Q: What does PBEsol give for NaAlSiO4 in I-4?
A: The density is 2.504 g/cm³, the mean distance to the nearest neighbour is 1.760 Å, the lattice constant a is 5.007 Å, the lattice constant c is 7.514 Å and the mean distance from the Na site to its 4 nearest neighbours is 2.394 Å.
In the lab, NaAlSiO4 (lo-carnegieite) shows a density of 2.513 g/cm³ (294 K).

Task: estimate the HSE06 result for InYSe2 in Cmme.
Answer: density of states within about 0.4 eV of the Fermi level 0.104 states/eV per atom

Task: estimate the rVV10 result for NiCO5 in P1 (spin-parallel state).
Answer: lattice constant a 3.158 Å, lattice constant b 4.478 Å, lattice constant c 5.627 Å, density 3.216 g/cm³ and mean distance to the nearest neighbour 1.373 Å

Q: What does HSE06 give for HfTi2Fe3Ir3Ga3 in Imm2?
A: The volume is 14 Å³/atom.